{"formula": "Ca₃ZnAl₄O₁₀", "sg": "Pca2₁, No. 29", "xc": "r2SCAN", "ρ [g cm⁻³]": 3.28, "energy relative to competing phases [meV atom⁻¹]": 9, "atomisation energy per atom [eV atom⁻¹]": 5.93}
{"formula": "NbTe4", "sg": "P4/mcc", "xc": "r²SCAN+rVV10", "width of the transparency window above the lowest plasmon [eV]": 0.16, "width of the photon-energy interval showing hyperbolic behaviour [eV]": 0.01, "C* value in CIELAB colour space": 1, "lightness in CIE L*a*b* colour space": 71.7, "a* (redness/greenness)": -1, "color coordinate b*": -1}